DFT results

At the r2SCAN+SOC level, Sn2Pb3Si3 (Amm2, no. 38) (remark: doubtful: the cell and its end members may not have kept one structure) shows a Sn5Si3–Pb5Si3 mixing energy (Amm2 endmembers as reference) of 42.12 meV/atom.